a Ge dangling bond (backed by three Ge) near the interface of HfO2 on Ge(001), 0.6 Å into the Ge from interface 1, the upper (001) face of Ge against HfO2, total charge +1, reaction: Ge-H → bare Ge + H in a nearby bond by DFT-r2SCAN (remark: one path at one site in one model; a route with other bond changes is lower; an end point may not be fully relaxed; more than one step, with one saddle converged; not checked against measurements) → energy of the transition state relative to the neutral passivated site alone and a hole at the valence edge of Ge 2.15 eV